Simulation summary

[DFT-r2SCAN] Cr₃Hf₄ in I4/mmm, no. 139: cell volume per atom = 17.5 A^3/atom